Simulation summary

We ran RPBE + dilute-defect thermodynamics on HfSi2 (#63) (Hf-rich by 0.2 at.%) (remark: the same calculation in r2SCAN missed its lab check on diffusion in compounds) and found that its apparent activation energy for a-axis diffusion by the Si vacancy mechanism at 300 °C, vacancy formation plus migration is 1.36 eV, its Q_eff ∥ a (300 °C, Hf antisite-vacancy pair, formation + migration) is 2.61 eV and its Q_eff (E_f + Em) for diffusion via Si interstitials, ∥ a, 300 °C is 4.57 eV.
We ran PBEsol + dilute-defect thermodynamics on TiSi2 (#70) (Ti-rich by 0.2 at.%, a < b < c) (remark: the same calculation in r2SCAN missed its lab check on diffusion in compounds) and found that its apparent activation energy for a-axis diffusion by the Si vacancy mechanism at 300 °C, vacancy formation plus migration is 2.38 eV, its apparent activation energy for a-axis diffusion by the Ti vacancy mechanism at 300 °C, vacancy formation plus migration is 8.05 eV, its Q_eff (E_f + Em) for diffusion via Si interstitials, ∥ a, 300 °C is 3.38 eV and its Q_eff (E_f + Em) for diffusion via Ti interstitials, ∥ a, 300 °C is 3.34 eV.
We ran r2SCAN + dilute-defect thermodynamics on TiSi (#62) (Ti-rich by 0.2 at.%) (remark: this method missed its lab check on diffusion in compounds) and found that its apparent activation energy for a-axis diffusion by the Si vacancy mechanism at 300 °C, vacancy formation plus migration is 3.60 eV, its apparent activation energy for a-axis diffusion by the Ti vacancy mechanism at 300 °C, vacancy formation plus migration is 7.46 eV, its Q2V,eff (∥ a, 300 °C), E_f,2V + Em,2V is 5.80 eV and its Q_eff (E_f + Em) for diffusion via Si interstitials, ∥ a, 300 °C is 6.73 eV.